Calculated properties

cubic perovskite BaO3Ti, +1% biaxial strain in the (001) plane by PBE → energy relative to the unstrained structure 2.309 meV/atom, mean in-plane stress (negative in compression) 2.948 GPa
vanadium hydride (V2H) (I4_1/amd, no. 141), +2% biaxial strain in the (100) plane, other dimensions held by PET-MAD-S 1.6 (machine-learned potential) → energy relative to the unstrained structure 9.892 meV/atom, mean in-plane stress (negative in compression) 8.186 GPa